According to r2SCAN, Mn at the coincidence interface of Ir(111) with N-terminated TiN(111) (one solute atom per 1.02 nm², matched at 16:13 surface cells, rotated by 13.9°, TiN strained by 0.8% and 0.8%) (remark: not checked against measurements; an idealized interface, with no sites tried inside the TiN) has a ΔE_seg (free surface) for a solute moving from a bulk Ir substitutional site onto the TiN fracture surface, negative if bound of -0.45 eV.